First-principles data

| formula | system | functional | remark | result |
|---|---|---|---|---|
| reaction EtCpH* → (EtCp)* + H* on Co/Si-terminated CoSi2(110) | EtCpH: 1-ethylcyclopentadiene | harmonic transition-state theory on r²SCAN+rVV10//rev-vdW-DF2 | the same calculation in rev-vdW-DF2 missed its lab check on barriers | log10 of the forward rate constant in s⁻¹ (200 °C) 6.3; log10 of the forward rate constant in s⁻¹ (300 °C) 7.5; log10 of the forward rate constant in s⁻¹ (400 °C) 8.4; log10 of the backward rate constant in s⁻¹ (300 °C, per site at unit coverages) 6.8; log10 of the reaction probability per collision from the gas (300 °C) 0.0 |
| surface reaction CH$_{2}$NH_ads → CHNH_ads + H_ads on single-crystal Mo(110) | - | harmonic transition-state theory on rev-vdW-DF2 | this method missed its lab check on barriers | log10 of the forward rate constant in s⁻¹ (200 °C) 10.3; log10 of the forward rate constant in s⁻¹ (300 °C) 10.9; log10 of the forward rate constant in s⁻¹ (400 °C) 11.3; log10 of the backward rate constant in s⁻¹ (300 °C, per site at unit coverages) 4.5; log10 of the reaction probability per collision from the gas (300 °C) 0.0 |
| wurtzite ZnO alloyed with Cd at 8.33% of the cation sites | stress-free, Zn$_{44}$Cd$_{4}$O$_{48}$ SQS supercell, one configuration, monodomain | r²SCAN+rVV10 | not checked against measurements | elastic constant C11 202 GPa; elastic constant C12 131 GPa; elastic constant C13 117 GPa; elastic constant C33 209 GPa; elastic constant C44 34 GPa |
| amorphous mixed oxide of indium, gallium and zinc in the atomic proportions 3:1:1 | Zn atom (neighbours O at 1.91, 1.94, 1.98 and 2.15 Å; H at 1.98 Å; nearest metal Zn at 2.82 Å; 1.98 Å from the defect) at an O vacancy holding two H (charge +1; as two H on metals; the missing O was bonded to 1 In and 3 Zn; nearest metals Zn at 2.0 Å, Zn at 2.1 Å, In at 2.2 Å, Zn at 2.8 Å and Zn at 3.3 Å) | HSE06 on r²SCAN geometries | a learned potential made the glass; the structure isn't a minimum in HSE06; this form is never the stable one in HSE06 | net s spin on the atom (in its PAW sphere) -0.014 electrons; net p spin on the atom (in its PAW sphere) -0.005 electrons; net d spin on the atom (in its PAW sphere) 0.054 electrons |
| Ca adatom on free-standing 1L 1H-WS$_{2}$ with one V_W point defect | - | HSE06+rVV10 on r²SCAN+rVV10 geometries | the same calculation in r2SCAN+rVV10 missed its lab check | binding energy (at its deepest site, against the free atom, positive if bound) 6.59 eV; energy relative to the free atom (at the transition state for passing through) -4.64 eV; energy relative to an adatom on the pristine sheet (at its deepest site) -5.63 eV; energy relative to an adatom on the pristine sheet (at the transition state for passing through) -3.68 eV |
| bare Ru(0001) | reaction RuO4 → RuO3* + O* at a full inhibitor layer of pyridine (bound by pyridine → pyridine*; 2.5 per nm²), less one molecule per cell,, 1.57 nm² cell, gas at 10 Pa | transition-state theory on optB88-vdW//r²SCAN+rVV10 | not checked against measurements; from a constrained structure, not a true saddle; its electronic state is in doubt; with estimated vibrations | log10 of the net rate per site in s⁻¹, ignoring competing reactions (150 °C) 4.3; log10 of the net rate per site in s⁻¹, ignoring competing reactions (250 °C) 4.3; log10 of the net rate per site in s⁻¹, ignoring competing reactions (350 °C) 4.2 |
| Ru(cyclo[CCHCHCHCHCH]) adsorbed on Al-terminated RuAl(100) | - | rev-vdW-DF2 | - | shortest bond from adsorbate Ru to surface Al 2.46 Å; shortest bond from adsorbate Ru to surface Ru 2.99 Å; shortest bond from adsorbate C to surface Al 2.04 Å; longest Ru-C bond length within the adsorbate 2.29 Å; longest C-C bond length within the adsorbate 1.44 Å |
| a-Ta$_{2}$O$_{5}$ slab with 4.7 surface OH per nm² | inhibitor layer of trimethoxy(propyl)silane (bound by Si(nPr)(OMe)3 + H* → SiC5H13O2* + CH4O), in-plane cell area 1.27 nm² | optB88-vdW//r²SCAN+rVV10 | r2SCAN+rVV10 missed its lab check on layers' densities and losses; one patch of a glass that a learned potential made; the slab has a lower form | reaction energy per added molecule (from 0 to 0.8 per nm²) -1.46 eV; reaction energy per added molecule (from 0.8 to 1.6 per nm²) -1.14 eV; reaction energy per added molecule (from 1.6 to 2.4 per nm²) -0.86 eV |
| Sr-doped α-PbO$_{2}$-type TiO$_{2}$ (1 Sr_Ti + 1 V_O per 8 f.u.) | lowest-energy configuration found, zero stress, space group P1 | HSE06 on r²SCAN+rVV10 geometries | not checked against measurements; the α-PbO2-type cell is probably only metastable; the α-PbO2-type cell is partly reconstructed; the α-PbO2-type cell's phonons weren't tested | computed band gap 4.27 eV |
| fragmentation of adsorbed Ti(CH$_{2}$)(CH$_{3}$) into Ti(CH$_{3}$) and CH$_{2}$ adspecies on Si-terminated TiSi$_{2}$(111), Strukturbericht C54 | - | optB88-vdW//rev-vdW-DF2 | this method puts whole depositions too far uphill | reaction energy (each species adsorbed separately) -0.01 eV |
| a free-standing (001) film of 7 cation layers cut from tetragonal (P42/nmc) HfO2 | indexed on a 3.6 × 3.6 × 5.2 Å cell, bare | HSE06 on r²SCAN+rVV10 geometries | not checked against measurements; the k-mesh can miss a band edge | electron affinity (from the bulk band edge, mean of both faces) 2.82 eV |
| Sr-substituted m-phase HfO$_{2}$ (P21/c) with a Sr cation fraction of 3.12% and a compensating O-vacancy fraction of 1.56% | in-plane lattice fixed to the polar phase's (001) plane at -2% biaxial strain, most stable orientation of this phase, one Hf$_{31}$SrO$_{63}$ special quasirandom structure | r²SCAN | not checked against measurements | mean static permittivity (at fixed strain) 17.0; static permittivity normal to the film (at fixed strain, with its long axis along the film's normal and its twofold axis in the film's plane) 14.9; mean optical permittivity 4.54; lowest principal static permittivity (at fixed strain) 14.4; middle principal static permittivity (at fixed strain) 18.1; highest principal static permittivity (at fixed strain) 18.5 |